Simulation summary

Crystal  System  Method  Remark  Result
β-phase Ga<sub>2</sub>O<sub>3</sub> (C2/m) at a doping level of 1.6×10²¹ cm⁻³ (Ge substituting for 4.17% of the Ga atoms)  periodically repeated neutral dopants, site with 4 O neighbors and point symmetry m, r2SCAN lattice constants of the pristine host, no SOC  LAK on r2SCAN geometries  the same calculation in HSE06 missed its lab check; another form is close in energy, and other methods may prefer it  Fermi level above the valence band edge 4.451 eV; rise of the absorption edge 1.219 eV; optical effective mass of the electrons 0.485 m_e; unscreened plasma energy 2.12 eV
Sn-doped GaN (P63mc, 2.78% of Ga sites substituted, 1.2×10²¹ cm⁻³)  periodically repeated neutral dopants, lattice constants fixed at the undoped r2SCAN values, no SOC  HSE06 on r2SCAN geometries  this method missed its lab check  Fermi level above the valence band edge 4.236 eV; rise of the absorption edge 1.236 eV; optical effective mass of the electrons 0.466 m_e; unscreened plasma energy 1.90 eV
InGaZnO4 (R3m) with Zr on 25% of the Ga sites (3.1×10²¹ cm⁻³)  crystal with Ga and Zn in separate layers, periodic array of neutral dopants, at the undoped r2SCAN lattice, no spin-orbit coupling  LAK on r2SCAN geometries  the same calculation in HSE06 missed its lab check; the Fermi level is uncertain  Fermi level above the valence band edge 4.088 eV; rise of the absorption edge 2.115 eV
fluorine-doped In<sub>2</sub>O<sub>3</sub> (Ia-3) containing 9.5×10²⁰ cm⁻³ of substitutional F_O (2.08% of that sublattice)  periodically repeated neutral dopants, lattice constants fixed at the undoped r2SCAN values, no SOC  DFT-r2SCAN  the same calculation in HSE06 missed its lab check  Fermi level above the valence band edge 2.798 eV; rise of the absorption edge 1.165 eV; optical effective mass of the electrons 0.391 m_e; unscreened plasma energy 1.83 eV
Sb-substituted SnO<sub>2</sub> (P42/mnm, Sn-site dopant fraction x = 6.25%, N_Sb = 1.7×10²¹ cm⁻³)  periodically repeated neutral dopants, lattice constants fixed at the undoped r2SCAN values, no SOC  HSE06 on r2SCAN geometries  this method missed its lab check  Fermi level above the valence band edge 4.120 eV; rise of the absorption edge 1.529 eV; optical effective mass of the electrons 0.416 m_e; unscreened plasma energy 2.39 eV
rhombohedral InGaZnO<sub>4</sub> (R3m) with Si substituting for 25% of the Ga (3.1×10²¹ dopants per cm³)  crystalline, separate Ga and Zn layers, periodic dopants (q = 0), undoped r2SCAN cell, w/o SOC  DFT-r2SCAN  the same calculation in HSE06 missed its lab check; the Fermi level is uncertain  Fermi level above the valence band edge 3.636 eV; rise of the absorption edge 1.892 eV
heavily doped Ge (Fd-3m) with Bi substituting for 1.85% of the host atoms (8.1×10²⁰ cm⁻³)  non-SOC calculation, ordered array of neutral impurities, host at its undoped r2SCAN lattice constants, conduction band edge defined at L  TASK on r2SCAN geometries  the same calculation in HSE06 missed its lab check; the sampled k-points may miss some valleys  Fermi level above the valence band edge 1.165 eV; rise of the absorption edge 0.507 eV; optical effective mass of the electrons 0.176 m_e; unscreened plasma energy 2.52 eV
Sn-doped β-Ga<sub>2</sub>O<sub>3</sub> (C2/m, 1.67% of Ga sites substituted, 6.3×10²⁰ cm⁻³)  periodically repeated neutral dopants, site with 6 O neighbors and point symmetry m, r2SCAN lattice constants of the pristine host, no SOC  TASK on r2SCAN geometries  the same calculation in HSE06 missed its lab check  Fermi level above the valence band edge 4.745 eV; rise of the absorption edge 0.694 eV; optical effective mass of the electrons 0.410 m_e; unscreened plasma energy 1.46 eV
4H-SiC:Sb (P63mc, [Sb] = 1.0×10²¹ cm⁻³, 2.08% of Si sites)  r2SCAN cell dimensions of the dopant-free crystal, periodic neutral dopants, h site 4-fold coordinated by C, local point group 3m, spin-orbit effects excluded  DFT-r2SCAN  the same calculation in HSE06 missed its lab check; another form is close in energy, and other methods may prefer it  Fermi level above the valence band edge 2.913 eV; optical effective mass of the electrons 0.431 m_e; unscreened plasma energy 1.80 eV
heavily doped Ge (Fd-3m) with Sb substituting for 1.56% of the host atoms (6.8×10²⁰ cm⁻³)  non-SOC calculation, ordered array of neutral impurities, host at its undoped r2SCAN lattice constants, conduction band edge defined at L  TASK on r2SCAN geometries  the same calculation in HSE06 missed its lab check; the sampled k-points may miss some valleys  Fermi level above the valence band edge 1.194 eV; rise of the absorption edge 0.532 eV; optical effective mass of the electrons 0.166 m_e; unscreened plasma energy 2.38 eV
InGaZnO<sub>4</sub> (R3m) doped with hafnium to 7.7×10²⁰ atoms/cm³ (6.25% of the indium sites)  crystal with Ga and Zn in separate layers, periodic array of neutral dopants, at the undoped r2SCAN lattice, site symmetry 3m, no spin-orbit coupling  TASK on r2SCAN geometries  the same calculation in HSE06 missed its lab check; another form is close in energy, and other methods may prefer it  Fermi level above the valence band edge 3.570 eV; rise of the absorption edge 0.902 eV; optical effective mass of the electrons 0.407 m_e; unscreened plasma energy 1.61 eV
heavily antimony-doped Si<sub>3</sub>Ge (P-4m2) with 12.5% germanium-site substitution (1.5×10²¹ cm⁻³)  ordered alloy, periodic dopants in charge state q = 0, undoped lattice parameters from r2SCAN, w/o SOC  HSE06 on r2SCAN geometries  this method missed its lab check; the sampled k-points may miss some valleys  Fermi level above the valence band edge 1.354 eV; optical effective mass of the electrons 0.432 m_e; unscreened plasma energy 2.19 eV